compound; symmetry; functional; result
Pt2TiSi; Cmcm; r2SCAN meta-GGA; "mean Bader atomic volume of platinum 20.2 Å^3; mean Bader atomic volume of titanium 10.0 Å^3; mean Bader atomic volume of silicon 9.7 Å^3"
NiRu3P2; Pmc21; r2SCAN meta-GGA; "mean Bader atomic volume of nickel 10.5 Å^3; mean Bader atomic volume of ruthenium 13.6 Å^3; mean Bader atomic volume of phosphorus 12.1 Å^3"